{"formula": "Nb2WVO8", "sg": "Cmmm, no. 65", "xc": "DFT-r2SCAN", "remark": "not the ground state", "net magnetic moment μ [μB/atom]": 0.24}